vdW-DF2 predicts that monoclinic BiLaK2Te4 [P2/m] has a hole effective mass (harmonic mean over directions) of 0.608 m_e.